{"compound": "AgCuNiBi", "space_group": "No. 216", "method": "GGA-PBEsol", "remark": "without LO-TO splitting", "highest optical phonon frequency at Γ [cm⁻¹]": 152}
{"compound": "TiAgAl2", "space_group": "No. 225", "method": "EAM (force field)", "remark": "without LO-TO splitting", "highest optical phonon frequency at Γ [cm⁻¹]": 225}
{"compound": "MnFe2", "space_group": "No. 69", "system": "-3% biaxial strain in the (001) plane", "method": "PET-OMat-S (machine-learned potential)", "E(ε) − E(0) [meV/atom]": 23.86, "average in-plane stress (tensile positive) [GPa]": -12.07}
{"compound": "Ge", "space_group": "I4/mmm", "system": "started as Immm", "method": "GGA-PBE", "electronic density of states near the Fermi level (within about 0.4 eV) [states/eV per atom]": 0.453}
{"compound": "Au2CuSn3", "space_group": "No. 12", "system": "-1.2% biaxial strain in the (100) plane", "method": "r²SCAN", "a-axis lattice constant [angstrom]": 13.23, "b-axis lattice constant [angstrom]": 4.256, "unit cell dimension c [angstrom]": 9.053, "ρ_calc [g/cc]": 10.60, "nearest-neighbor distance averaged over all atoms [angstrom]": 2.691, "minimum first-shell distance around Au [angstrom]": 2.618}
{"compound": "ScGe2InTe5", "space_group": "No. 156", "method": "rVV10", "a-axis lattice constant [angstrom]": 4.278, "unit cell dimension c [angstrom]": 17.20, "ρ_calc [g/cc]": 5.741, "nearest-neighbor distance averaged over all atoms [angstrom]": 2.947, "minimum first-shell distance around Ge [angstrom]": 2.964, "longest Ge bond length in the first coordination shell [angstrom]": 3.138}
{"compound": "HfTi4N5", "space_group": "No. 87", "system": "+2% uniaxial strain along [001]", "method": "r²SCAN", "average volume per atom [Å^3/atom]": 10.1}
{"compound": "MgSnN2", "space_group": "P3m1", "method": "GGA-PBE", "a-axis lattice constant [angstrom]": 3.453, "unit cell dimension c [angstrom]": 5.596, "ρ_calc [g/cc]": 4.916, "nearest-neighbor distance averaged over all atoms [angstrom]": 2.065, "minimum first-shell distance around Sn [angstrom]": 2.012, "longest Sn bond length in the first coordination shell [angstrom]": 2.159}